DFT results

Crystal  Symmetry  Case  Theory  Remark  Work function [eV]
Hf6NiSe2(10-10) surface  P-62m  12.7-Å-thick slab  PBEsol  -  3.82
RhNiAl2(1 1 0) surface  Fm-3m  12.4-Å-thick slab  PBEsol  -  4.89
VMoSi(10-10) surface  P-62m  11.5-Å-thick slab  HSE06  -  4.56
SrPtGe3(1 0 0) surface  I4mm  9.0-Å-thick slab  r2SCAN+rVV10  -  4.10
FePdAl2  P4/mmm  (110) surface, 4.1 Å film  PBEsol  -  4.51
Mn4AlSnC2(11-20) surface  P-6m2  5.9-Å-thick slab  HSE06  not the ground state; doubtful  4.20
Ir2Cu3Al3(11-20) surface  P3m1  4.2-Å-thick slab  PBEsol  -  4.62
Cu2Al(10-10) surface  P-3m1  3.6-Å-thick slab  r2SCAN  -  3.95
YSc2N  R-3m  (11-20) surface, 8.1 Å film  PBEsol  -  3.11
PdAu3In2  C2/m  (100) surface, 11.9 Å film  r2SCAN  -  4.44
Ta2NbRu(1 1 0) surface  Fm-3m  9.0-Å-thick slab  HSE06  -  4.59
Nb4Au(1 0 0) surface  C2/m  13.4-Å-thick slab  HSE06  -  3.46
YPdNiIn  -  slab model of the (110) surface, around 9 angstroms thick, outermost indium swapped out for thallium  r2SCAN  -  3.45
Pd3As2  Ibam  (010) surface, 15.4 Å film  r2SCAN  -  4.68
HfTeHI  R3m  2D form, 3 ML  rVV10  doubtful  2.75
SrMgAg2Zn2(11-20) surface  P-3m1  9.0-Å-thick slab  r2SCAN  -  3.62